DFT results

SiI on the (110) surface of molybdenum precovered with 16.9 silicon atoms per nm² (slab cell with a surface area of 1.12 nm²) was studied in rev-vdW-DF2 (remark: the surface itself rearranges), where its net charge of the adsorbed species by Bader analysis equals -0.04 e, its ΔΦ_ads equals 0.14 eV and its highest harmonic wavenumber of the adsorbate equals 376 cm-1.
adsorbed MoOBr4 on Si-terminated Mo3Si(110) was studied in rev-vdW-DF2, where its ZPE change on adsorption equals 0.01 eV, its net charge of the adsorbed species by Bader analysis equals -2.00 e, its adsorption-induced work function shift Δφ for a surface area of 1.35 nm² per adsorbate equals 0.80 eV and its highest harmonic wavenumber of the adsorbate equals 567 cm-1.
The reaction RuO4 → RuO3* + O* at a full inhibitor layer of ethanol (bound by EtOH → C2H5O* + ½ H2; 4.7 per nm²) on clean Cu(111) (in-plane cell area 1.48 nm²) was studied in rev-vdW-DF2//r2SCAN+rVV10 (remark: not checked against measurements; from a constrained structure, not a true saddle; the inhibitors move aside, over an unknown barrier), where its energy of the transition state with respect to the separated reactants equals -2.18 eV, its reaction barrier from the adsorbed state equals 0.13 eV and its increase in TS energy caused by the inhibitor, relative to the uninhibited surface, each at its best site equals -0.39 eV.
Within rev-vdW-DF2, SiClCH2CHCH2 adsorbate on IrSi(011) with Si termination, indexed with axes b < a < c is found to have a shortest interfacial C–Ir bond, adsorbate C to surface Ir of 2.18 angstrom, a shortest interfacial C–Si bond, adsorbate C to surface Si of 1.91 angstrom, a shortest interfacial Si–Ir bond, adsorbate Si to surface Ir of 2.34 angstrom, a longest C-C bond length in the adsorbate of 1.53 angstrom, a d(C–Si) in the adsorbate of 1.90 angstrom and a d(Si–Cl) in the adsorbate of 2.11 angstrom.
An O atom (neighbours Ga at 1.81 Å (which has 3 O), In at 2.15 Å (5 O), In at 2.18 Å (5 O); 2.79 Å from the defect) at an O vacancy (charge +1; the missing O was bonded to 2 Ga and 2 Zn; nearest metals Ga at 1.7 Å, Ga at 1.9 Å, Zn at 2.5 Å, Zn at 3.3 Å and Zn at 3.7 Å) in low-density amorphous structure of InGaZnO4 at 5.24 grams per cubic centimetre was studied in HSE06 on r2SCAN geometries (remark: a learned potential made the glass; this form is never the stable one in HSE06), where its l = 0 component of the spin population in the atom's PAW augmentation sphere equals 0.006 electrons and its l = 1 projected spin population in the atom's PAW augmentation sphere equals 0.053 electrons.
the gas-phase dissociative ionization e⁻ + AlMe2(NEt2) → AlMe(NEt2)⁺ + CH3 + 2 e⁻ was studied in ωB97M-V//ωB97X-D3(BJ) (remark: not checked against measurements), where its thermodynamic threshold (T = 0 K) equals 9.26 eV.
the reaction Ta(CH3)3Cl2(g) + 2 Si3H8(g) → TaSi2(s) + SiCl2(g) + 3 SiH3CH3(g) + 7/2 H2(g) was studied in ωB97M-V with measured sublimation enthalpies and rev-vdW-DF2's formation energy of the solid (remark: this method missed its lab check), where its reaction enthalpy at 298 K equals -3.08 eV.
the gas-phase reaction e + CoHCl2 → CoHCl⁺ + Cl + 2e with rearrangement of the fragment ion was studied in ωB97M-V//ωB97X-D3(BJ) (remark: not checked against measurements; unsure, as CCSD(T) disagrees), where its thermodynamic threshold (T = 0 K) equals 11.12 eV.
Within r2SCAN+rVV10, the band of the Ge-H stretch of GeH bonded to three Si (one mode per cell) at the reacting site before the step Si-H* + MoO2Cl2 → Si-MoO2Cl* + HCl on H:Si0.5Ge0.5(100)-2×1 with both atoms of every dimer singly H-terminated (1.2 nm² per periodic cell) (remark: one random arrangement of the alloy) is found to have an average length of the stretching bonds of 1.539 angstrom and a k_∥ (Cartesian, interatomic, along the bond) of 15.0 eV/Å².
Within r2SCAN+rVV10, a full inhibitor layer of 1,3-diisopropylimidazol-2-ylidene (bound by IiPr + H* → C9H17N2*) on methyl-terminated amorphous SiO2 with residual OH (2.8 Si-CH3 and 1.4 OH per nm²), a model of SiOCH (supercell area 1.45 nm², surface density 0.7 molecules per nm²) (remark: one more molecule would fit; one patch of a glass that a learned potential made; the slab may have a lower form) is found to have a mean Q_Bader of a molecule's largest adsorbed fragment of 0.88 e and a difference in cell dipole moment, inhibited minus uninhibited surface (positive if its positive end points outward) of 0.59 e Å.
Within HSE06-D3(BJ)//r2SCAN+rVV10, the etch reaction HfF4(s) + 4 Hacac(g) → Hf(acac)4(g) + 4 HF(g) of bulk solid phase of HfF4 (C2/c) (remark: only r2SCAN+rVV10 has a lab check's verdict) is found to have an overall reaction energy per atom removed of 2.44 eV.
Within scalar-relativistic r2SCAN, an isolated system of one neutral carbon atom and one neutral iridium atom (ΔE = E_pair − ΣE_atom, lowest electronic state identified) (remark: not checked against measurements; lacks spin-orbit coupling, which matters here) is found to have an interatomic potential at 0.8 Å of 122.7 eV, an interatomic potential at 0.9 Å of 67.04 eV, an interatomic potential at 1 Å of 35.09 eV, an interatomic potential at 1.1 Å of 16.41 eV, an interatomic potential at 1.2 Å of 5.381 eV and an interatomic potential at 1.3 Å of -1.039 eV.
Within HSE06 on r2SCAN geometries, an In atom (bonded to 6 O at 2.11 to 2.37 Å) (the lower in coupling of 2 such) in amorphous In2O3 (a-In2O3) (undefected host, quenched structure no. 3) (remark: such values missed their lab check, which had only other elements; a learned potential made the glass) is found to have a QCC C_Q for In-115 of -222 MHz.
ZrC (Fm-3m) was studied in DFT (r2SCAN), where its Bader charge of C (on the site beside 6 Zr) equals -1.98 e and its Bader charge of Zr (on the site beside 6 C) equals 1.98 e.
Within transition-state theory on optB88-vdW//r2SCAN+rVV10, HfCl4 adsorbed on a full inhibitor layer of butanethiol (bound by BuSH → C4H9S* + ½ H2; 5.6 per nm²) on clean TiN (100) facet (surface cell area 1.78 nm², p = 10 Pa) (remark: not checked against measurements; the reference layer relaxed to a lower form; with estimated vibrations) is found to have a log10(equilibrium coverage) of the molecularly adsorbed species at 250 °C, as a fraction of sites and with reactions neglected of -9.2.
an isolated system of one neutral titanium atom and one neutral gallium atom (ΔE = E_pair − ΣE_atom, lowest electronic state identified) was studied in scalar-relativistic CCSD(T) (remark: not checked against measurements), where its interatomic potential at 0.25 Å equals 7476.7 eV, its interatomic potential at 0.3 Å equals 4836.7 eV, its interatomic potential at 0.35 Å equals 3309.7 eV, its interatomic potential at 0.4 Å equals 2366.9 eV, its interatomic potential at 0.45 Å equals 1675.3 eV and its interatomic potential at 0.5 Å equals 1183.4 eV.
Sn_Al in Al3Ta(110) (Al termination, depth 5.3 Å) was studied in r2SCAN+rVV10 on rescaled rev-vdW-DF2 geometries (remark: the same calculation in rev-vdW-DF2 missed its lab check on pure metals), where its energy to substitute tin for aluminum, with solid α-tin and solid aluminum as reservoirs equals 1.13 eV.
Within DFT-LDA, wz-AlN:Ca,V with 16.7% Ca and 8.33% V as percentages of all cation sites (zero external stress, random alloy modelled by one Al36Ca8V4N48 SQS, no domain walls) (remark: not checked against measurements) is found to have an e33 piezoelectric coefficient of 1.72 C/m², an e31 piezoelectric coefficient of -0.49 C/m², an e15 piezoelectric coefficient of -0.42 C/m² and a piezoelectric modulus e31,f of a laterally clamped film of -1.29 C/m².
the gas-phase dissociative electron attachment e⁻ + HfH2F → HfH2 + F⁻ was studied in r2SCAN-D4//ωB97X-D3(BJ) (remark: not checked against measurements; a structure keeps a stray imaginary mode), where its thermodynamic threshold (T = 0 K) equals 3.90 eV.
A C atom (in C6H5CoO; bonded to O and Co, and to 3 Ru of the surface) of reacted CoCp(CO)2 (split into C6H5CoO (on Ru) and CO (on Ru)) on clean Ru(0001) (at a coverage of 0.99/nm²) was studied in r2SCAN ΔSCF on r2SCAN+rVV10 geometries (remark: not checked against measurements; other products may be lower), where its C 1s binding energy shift vs. C bound to O and Co in gaseous CpCo(CO)2 (adsorbate-free surface's work function added) equals -2.57 eV, its initial-state part of the C 1s shift (relative to C bonded to O and Co in gaseous CoCp(CO)2, after adding the adsorbate-free surface's work function) equals 0.72 eV and its final-state (screening) part of the C 1s shift (relative to C bonded to O and Co in gaseous CoCp(CO)2, after adding the adsorbate-free surface's work function) equals -3.29 eV.
Within DFT (r2SCAN), vacancy-mediated Ti diffusion in cubic Ir (Fm-3m, No. 225) (substitutional on the Ir site, paired with V_Ir) is found to have a Bader charge of Ti in the lowest-energy configuration of 1.62 e, a magnetic moment of Ti in the lowest-energy state of 0.0 Bohr magnetons, a relaxation volume in the lowest-energy state of -4.7 Å3 and a minimum Ti-Ir distance in the ground state of 2.70 angstrom.
the gas-phase electron-impact dissociative ionization AsCl2Br + e⁻ → Cl⁺ + AsClBr + 2e⁻ was studied in ωB97M-V//ωB97X-D3(BJ) (remark: not checked against measurements), where its thermodynamic threshold (T = 0 K) equals 16.10 eV.
the gas-phase reaction BCl3(PH3) → BCl3 + PH3 was studied in ωB97M(2)//PBE0-D3(BJ) (remark: this method missed its lab check), where its enthalpy of bond dissociation at 298 K equals 21.3 kJ/mol.
An unsupported Ø 0.59 nm nanowire with [001] axial orientation, made of tetragonal Mo2N (I4_1/amd, No. 141) (18 atoms per unit cell, composition Mo12N6) was studied in PBEsol + non-self-consistent spin-orbit coupling on rescaled r2SCAN geometries, where its calculated band gap equals 0.13 eV. In experiments on undoped Mo2N (phase not stated), the band gap is 0 eV (a metal, no gap).
Within r2SCAN-D4//ωB97X-D3(BJ), the gas-phase dissociation RuCp(SiH3)(CO) → RuCp(SiH3) + CO (remark: not checked against measurements) is found to have a bond dissociation energy at 0 K of 3.19 eV.
an isolated system of one neutral sulfur atom and one neutral lead atom (lowest-energy electronic solution found) was studied in scalar-relativistic r2SCAN, where its HOMO level at 1.3 Å separation equals -4.35 eV, its HOMO level at 1.4 Å separation equals -4.63 eV, its HOMO level at 1.5 Å separation equals -4.94 eV, its HOMO level at 1.6 Å separation equals -5.26 eV, its HOMO level at 1.8 Å separation equals -5.86 eV and its HOMO level at 2 Å separation equals -6.28 eV.
cerium-doped tetragonal-phase HfO2 (P42/nmc), doping level 6.25% of cation sites (-2% biaxial strain relative to the polar phase's (111) plane, lowest-energy orientation for this phase, one Hf30Ce2O64 SQS cell) was studied in r2SCAN+rVV10 (remark: not checked against measurements; the tetragonal cell is distorted, and is tetragonal only on average), where its ε_∞ (mean) equals 4.77.
A Ga atom (bonded to 5 O; 3.80 Å from the defect) at an O vacancy (charge +2; the missing O was bonded to 1 In, 1 Ga and 2 Zn; nearest metals Zn at 2.6 Å, Zn at 2.9 Å, Ga at 3.1 Å, In at 3.1 Å and In at 3.4 Å) in amorphous oxide with a metal composition of In:Ga:Zn = 3:1:2 was studied in HSE06 on r2SCAN geometries (remark: such values missed their lab check; a learned potential made the glass; includes a lasting rearrangement of the glass; the sign means little, as η is near 1), where its C_Q (e²qQ/h) of ⁷¹Ga equals -9.8 MHz.
Within HSE06 on r2SCAN geometries, an O atom (bonded to 2 In and 2 Zn; 2.90 Å from the defect) at an O vacancy (charge +2; the missing O was bonded to 2 In and 1 Zn; nearest metals In at 2.3 Å, In at 2.4 Å, Zn at 2.8 Å, In at 2.8 Å and In at 3.1 Å) in amorphous oxide with a metal composition of In:Ga:Zn = 2:1:2 (remark: such values missed their lab check; a learned potential made the glass) is found to have a ¹⁷O quadrupole coupling constant (C_Q) of 3.49 MHz.
Within harmonic transition-state theory on optB88-vdW//rev-vdW-DF2, decomposition of adsorbed Co(PF3)4 to adsorbed Co(PF3)3 and adsorbed PF3 on Co/Si-terminated CoSi(100) (remark: the same calculation in rev-vdW-DF2 missed its lab check on barriers; the path may rise further; only an estimate, as no saddle converged) is found to have a 200 °C forward rate constant, log10(k/s⁻¹) of 8.1, a 300 °C forward rate constant, log10(k/s⁻¹) of 8.7, a 400 °C forward rate constant, log10(k/s⁻¹) of 9.0 and a log10 k_b (s⁻¹ per site, unit coverages) at 300 °C of -11.0.
Within ωB97M-V//ωB97X-D3(BJ), the gas-phase dissociation MoO2Cl2(py)⁺ (rearranged) → MoOCl2(py)⁺ + O (py: pyridine) (remark: not checked against measurements) is found to have a fragmentation energy at 0 K of 3.19 eV.
The (a+c)-type threading dislocation in hexagonal AlN (P6_3mc, No. 186) (Burgers vector b = 1/3⟨11-23⟩, ξ ∥ [0001], glide plane (1-100), most stable core structure found, periodic dipole array, core–core distance 17 Å) was studied in dielectric-dependent r2SCAN hybrid on r2SCAN geometries (remark: the same calculation in HSE06 missed its lab check), where its E_HOMO − E_VBM(bulk) over both dislocation cores, with bulk E_g = 6.64 eV equals 0.71 eV and its lowest unoccupied level relative to the bulk VBM (over both cores, bulk band gap 6.64 eV) equals 5.74 eV.